Calculated properties

Q: What does HSE06 on r²SCAN geometries give for an In atom (neighbours O at 2.06, 2.07, 2.09 and 2.36 Å; H at 1.78 Å; nearest metal Zn at 2.97 Å; 1.78 Å from the defect) at an O vacancy holding two H (charge 0; as two H on metals; the missing O was bonded to 2 In and 2 Zn; nearest metals In at 1.9 Å, In at 2.2 Å, Zn at 2.3 Å, Zn at 2.3 Å and Ga at 3.4 Å) in amorphous InGaZnO₄ with a low mass density of 5.24 g cm⁻³ (remark: such values missed their lab check, which had only other elements; a learned potential made the glass)?
A: The C_Q (e²qQ/h) of ¹¹⁵In is -255 MHz and the quadrupolar asymmetry is 0.31.